Simulation summary

AgAuS<sub>4</sub>Y<sub>2</sub> in P-6m2, (11-20) face, terminated by AgAuS4Y2 over AgAuS4Y2, from the bulk band edges / r2SCAN+rVV10 / valence band maximum below the vacuum level 5.51 eV
Gd<sub>2</sub>GeO<sub>5</sub> in Pnma, (100) face, terminated by Ge over O, a half layer of O, a half layer of O and Gd, from the bulk band edges / HSE06 / valence band maximum below the vacuum level 6.89 eV
As<sub>3</sub>BiS<sub>6</sub> in P2<sub>1</sub>/m, (001) face, terminated by S over As, S and As, from the bulk band edges / r2SCAN+rVV10 / valence band maximum below the vacuum level 5.47 eV
Ga<sub>2</sub>O<sub>7</sub>Sb<sub>2</sub>Sr in R32, (01-12) face, terminated by a half layer of O over Sb, from the bulk band edges / r²SCAN / valence band maximum below the vacuum level 6.28 eV
Ba<sub>2</sub>LaNbO<sub>6</sub> in C2/m, (111) face, terminated by O over O and O, from the bulk band edges / r²SCAN / valence band maximum below the vacuum level 5.56 eV
perovskite lanthanum lutetium oxide, (010) face, terminated by a half layer of LaO over O, from the bulk band edges / HSE06 / valence band maximum below the vacuum level 4.81 eV
patronite vanadium tetrasulfide in C2/c, (010) face, terminated by S over 2 S, from the bulk band edges / HSE06 / valence band maximum below the vacuum level 5.78 eV
AlBi3O6 in No. 36, (130) facet, top layer O, then Bi, from the bulk band edges / r²SCAN / valence band maximum below the vacuum level 5.53 eV
Nd3ReO7 in Cmcm, (101) surface, ending in half a plane of O over O and O, from the bulk band edges / r²SCAN (remark: 4f levels left out) / valence band maximum below the vacuum level 3.86 eV
Ba<sub>2</sub>ClP<sub>7</sub> in P2<sub>1</sub>/m, (001) face, terminated by P over P and Ba, from the bulk band edges / HSE06 / valence band maximum below the vacuum level 4.86 eV
calcium peroxide (CaO<sub>2</sub>) in I4/mmm, (001) face, terminated by O over Ca, from the bulk band edges / HSE06 / valence band maximum below the vacuum level 6.51 eV
SSe<sub>5</sub>Sr<sub>6</sub> in C2/m, (10-1) face, terminated by SSe5Sr6 over SSe5Sr6, from the bulk band edges / HSE06 / valence band maximum below the vacuum level 5.06 eV
CuPS<sub>3</sub> in P4<sub>2</sub>/mnm, (100) face, terminated by 2 S over S, from the bulk band edges / r²SCAN / valence band maximum below the vacuum level 5.53 eV
GeHgSe in Pmn2<sub>1</sub>, (010) face, terminated by Hg over Hg, from the bulk band edges / r2SCAN+rVV10 / valence band maximum below the vacuum level 4.87 eV
Ca4Ti3O10 in Pbca, (100) surface, ending in 3 O over 2 O, from the bulk band edges / HSE06 / valence band maximum below the vacuum level 7.15 eV
Bi<sub>3</sub>O<sub>7</sub>Ta in C222<sub>1</sub>, (001) face, terminated by Bi<sub>2</sub>O<sub>3</sub> over O, from the bulk band edges / r²SCAN / valence band maximum below the vacuum level 4.80 eV
MgMnGa4Se8 in P-4, (100) surface, ending in Se over half a plane of Se and MnGa2, from the bulk band edges / HSE06 / valence band maximum below the vacuum level 7.11 eV
ordered CdGeAs<sub>0.5</sub>P<sub>1.5</sub> in C2, (11-1) face, terminated by As over CdGe, from the bulk band edges / r²SCAN / valence band maximum below the vacuum level 5.27 eV
ordered Ba<sub>0.5</sub>Sr<sub>0.5</sub>TiO<sub>3</sub> in I4mm, (110) face, terminated by BaSrO<sub>2</sub> over Ti<sub>2</sub>O<sub>4</sub>, from the bulk band edges / HSE06 / valence band maximum below the vacuum level 3.98 eV
Ba3Ga4O9 in P-1, (001) surface, ending in Ga over 3 O, Ba and BaGaO, from the bulk band edges / HSE06 / valence band maximum below the vacuum level 6.46 eV
C<sub>10</sub>H<sub>12</sub>MnN<sub>2</sub>O<sub>6</sub> in C2/c, (010) face, terminated by 2 H (out of O<sub>2</sub>H<sub>2</sub>) over 2 O (out of O<sub>2</sub>H<sub>2</sub>) and 2 H, from the bulk band edges / HSE06 / valence band maximum below the vacuum level 6.52 eV
BaF<sub>4</sub>Pd in I4/mcm, (112) face, terminated by F over 2 F, from the bulk band edges / HSE06 / valence band maximum below the vacuum level 7.64 eV
C<sub>16</sub>H<sub>12</sub>NiO<sub>12</sub> in P-1, (011) face, terminated by O over H and CH, from the bulk band edges / HSE06 / valence band maximum below the vacuum level 7.35 eV
Cs<sub>6</sub>GaSb<sub>3</sub> in P2<sub>1</sub>/m, (10-1) face, terminated by Cs over 2 Cs, Sb, Cs and 2 Sb, from the bulk band edges / r2SCAN+rVV10 / valence band maximum below the vacuum level 1.89 eV
barium tetrafluoroberyllate (BaBeF<sub>4</sub>) in Pnma, (001) face, terminated by F over F and Ba, from the bulk band edges / HSE06 / valence band maximum below the vacuum level 9.97 eV
LaO<sub>24</sub>Y<sub>15</sub> in C2, (011) face, terminated by 3 O over 6 O, from the bulk band edges / HSE06 / valence band maximum below the vacuum level 6.69 eV
Ag<sub>6</sub>BaF<sub>12</sub> in R-3m, (10-11) face, terminated by a half layer of BaF<sub>2</sub> over F, from the bulk band edges / HSE06 / valence band maximum below the vacuum level 6.45 eV
SSeSi in C2/m, (100) face, terminated by Se over S, from the bulk band edges / HSE06 / valence band maximum below the vacuum level 6.45 eV
C<sub>8</sub>H<sub>12</sub>Li<sub>2</sub>N<sub>2</sub>O<sub>13</sub> in P2<sub>1</sub>/m, (100) face, terminated by 2 H over H<sub>2</sub>O<sub>4</sub>, from the bulk band edges / HSE06 / valence band maximum below the vacuum level 8.23 eV
double perovskite Ba<sub>2</sub>CoO<sub>6</sub>W, (100) face, terminated by a half layer of Ba over O, from the bulk band edges / r2SCAN+U / valence band maximum below the vacuum level 3.50 eV
B<sub>6</sub>Ba<sub>2</sub>CdO<sub>12</sub> in R-3, (0001) face, terminated by Ba over 3 O, from the bulk band edges / r²SCAN / valence band maximum below the vacuum level 5.54 eV
hexagonal lithium phosphide, (0001) face, terminated by Li over LiP, from the bulk band edges / r²SCAN / valence band maximum below the vacuum level 3.08 eV